Computed values

Task: estimate the rVV10 result for ordered In₀.₂₅Al₀.₇₅Se (P6₃mc, no. 186).
Answer: hole conductivity effective mass (directional harmonic mean) 0.308 m_e, VRH shear modulus G 16.39 GPa, modulus of elasticity (Hill average) 41.67 GPa, C11 80.57 GPa and C12 24.41 GPa